Computed values

Within ωB97M-V//ωB97X-D3(BJ), the reactant complex for HfI4 + SiH(OSiH3)3 → Hf(Si(OSiH3)3)I3 + HI in the gas phase (singlet; second reactant: a molecular model of a hydride; surface modeled: silica) (remark: not checked against measurements) is found to have an enthalpy relative to the separated reactants at 298 K of -42.5 kJ/mol.
Within r2SCAN ΔSCF on r2SCAN+rVV10 geometries, a C atom (bonded to 2 H and 2 C; one of 2 alike) of intact adsorbed BuSH on uncovered (111) face of CoSi2 with a terminal silicon–cobalt–silicon trilayer (coverage 0.91 per nm²) (remark: not checked against measurements; the hole is probably overscreened in this small cell) is found to have a core-level C 1s binding-energy shift (relative to C bonded to 2 H and 2 C in gaseous BuSH, 1.52 and 1.53 Å from its heavy neighbours, after adding the adsorbate-free surface's work function) of -0.68 eV and a final-state (screening) part of the C 1s shift (relative to C bonded to 2 H and 2 C in gaseous BuSH, 1.52 and 1.53 Å from its heavy neighbours, after adding the adsorbate-free surface's work function) of -1.55 eV.
Within DFT-r2SCAN, ZrO2 (polar orthorhombic Pca2₁) doped with Ba on 3.12% of the cation sublattice and charge-balanced by vacancies on 1.56% of O sites ((111) film at -2% biaxial strain, one quasi-random Zr31BaO63 cell, uniform polarization reversal with oxygen crossing the cation planes, through Pbcm) (remark: the same calculation in r2SCAN+rVV10 missed its lab check; real films switch at far lower fields) is found to have an intrinsic E_c from the steepest slope of the path (forward) of 14.1 MV/cm and a backward intrinsic coercive field (maximum-slope estimate from the switching path) of 16.1 MV/cm.
Within rev-vdW-DF2, a 5-layer stack of GaSe in AbbA BccB CaaC AbbA BccB stacking (sites lettered from the bottom, anions in capitals) (remark: not checked against measurements) is found to have an energy of the valence band top measured from the vacuum level above of -5.422 eV and a conduction band minimum relative to the top vacuum level of -4.474 eV.
An In atom (neighbours O at 2.08, 2.09, 2.21, 2.23, 2.29 and 2.56 Å; nearest metal Zn at 2.84 Å; 5.76 Å from the defect) at an O vacancy (charge +1; the missing O was bonded to 1 In, 1 Ga and 1 Zn; nearest metals In at 2.3 Å, Zn at 2.6 Å, Zn at 2.8 Å, Ga at 2.9 Å and In at 3.1 Å) in amorphous InGaZnO4 of low density (5.24 g/cm³) was studied in HSE06 on r2SCAN geometries (remark: a learned potential made the glass; it may ionize in a larger cell; this form is never the stable one in HSE06), where its site-projected s spin magnetisation (PAW sphere) equals 0.003 electrons, its n_p↑ − n_p↓ within the atomic PAW sphere equals 0.000 electrons and its d-orbital spin population in the atom's PAW sphere equals 0.000 electrons.
the decomposition of surface-bound CH3NH to surface-bound CH2NH and hydrogen adatom on Ru(10-15) was studied in rev-vdW-DF2, where its C-H separation at the saddle point for the dissociating bond equals 1.49 Å, its modulus of the imaginary harmonic frequency of the transition structure on a rigid slab equals 816 cm-1, its net adsorbate charge at the transition state from Bader analysis equals -0.29 e and its ΔZPE‡ (forward) equals -0.15 eV.
The reaction O-H* + Mo(NtBu)2(NMe2)2 → O-Mo(NtBu)2(NMe2)* + HNMe2 (Mo(NtBu)2(NMe2)2 = bis(tert-butylimido)bis(dimethylamido)molybdenum) at a full inhibitor layer of butylphosphonic acid (bound by BuPO3H2 + OH* → PC4H10O3* + H2O; 5.4 per nm²), less one molecule per cell, on amorphous Al2O3 with 7.2 OH per nm² (1.11 nm² cell) was studied in optB88-vdW//r2SCAN+rVV10 (remark: not checked against measurements; crowded by its periodic images; from a constrained structure, not a true saddle; one patch of a glass that a learned potential made; the reference layer relaxed to a lower form; the slab has a lower form), where its reaction barrier from the adsorbed state equals 9.03 eV.
An O atom (bonded to 2 In and 1 Ga; 3.15 Å from the defect) at interstitial H (charge -1; as H on metal; nearest metals In at 1.9 Å, In at 1.9 Å, In at 2.8 Å, In at 3.0 Å and In at 3.3 Å) in amorphous In-Ga mixed oxide with a molar In-to-Ga ratio of 2:1 was studied in DFT-r2SCAN (remark: not checked against measurements; a learned potential made the glass; usually not the lowest form at this charge; includes a lasting rearrangement of the glass; without the cell's charged background, about 0.2 eV higher per unit of positive charge; with the core hole its sign may differ), where its initial-state oxygen 1s core-electron binding energy minus its mean value in the film without defects equals -0.02 eV and its initial-state chemical shift of the O 1s XPS binding energy from the same atom's defect-free value equals -0.02 eV.